{"formula": "SiOCH, modeled as methylated amorphous SiO₂ with 2.8 Si-CH₃ and 1.4 OH per nm²", "case": "acetic acid adsorbed, 1.45 nm² supercell, gas pressure 10 Pa", "xc": "transition-state theory on rev-vdW-DF2//r²SCAN+rVV10", "remark": "not checked against measurements; a lower, reacted state exists; one patch of a glass that a learned potential made; the slab may have a lower form", "log10 of the fractional coverage of physisorbed or chemisorbed intact molecules in equilibrium with the gas at 250 °C, not counting reactions": -6.0}
{"formula": "W(110) (clean surface)", "case": "isopropoxodimethylaluminium adsorbed on a full inhibitor layer of acetylacetone (enol) (bound by Hacac → C5H7O2* + ½ H2; 2.7 per nm²), less one molecule per cell,, 1.48 nm² supercell, gas pressure 10 Pa", "xc": "transition-state theory on r²SCAN+rVV10", "remark": "not checked against measurements; with estimated vibrations", "log10 of the fractional coverage of physisorbed or chemisorbed intact molecules in equilibrium with the gas at 250 °C, not counting reactions": 0.0}
{"formula": "β-Si₃N₄(0001) (surface coverage per nm²: 6.0 Cl, 6.0 NH)", "case": "aniline adsorbed, 1.50 nm² supercell, gas pressure 10 Pa", "xc": "transition-state theory on rev-vdW-DF2//r²SCAN+rVV10", "remark": "not checked against measurements", "log10 of the fractional coverage of physisorbed or chemisorbed intact molecules in equilibrium with the gas at 250 °C, not counting reactions": -9.6}
{"formula": "Ru(0001) (clean surface)", "case": "bis(ethylcyclopentadienyl)ruthenium adsorbed on a full inhibitor layer of methoxytrimethylsilane (bound by SiMe3(OMe) → SiC4H11O* + ½ H2; 2.5 per nm²), 1.57 nm² supercell, gas pressure 10 Pa", "xc": "transition-state theory on optB88-vdW//r²SCAN+rVV10", "remark": "not checked against measurements; with estimated vibrations", "log10 of the fractional coverage of physisorbed or chemisorbed intact molecules in equilibrium with the gas at 250 °C, not counting reactions": -7.0}